Computed values

We ran r2SCAN+rVV10 on a bilayer of BiTeI (Te-Bi-I from the bottom) on BiTeI (I-Bi-Te from the bottom) in AcB AcB stacking (sites lettered from the bottom, anions in capitals) (remark: not checked against measurements) and found that its energy relative to AcB CbA stacking is -16.88 meV per unit cell, its interlayer spacing between the facing atomic planes is 3.145 Å, its interlayer shear mode of rigid layers is 14.1 cm-1 and its interlayer breathing mode of rigid layers is 20.1 cm-1.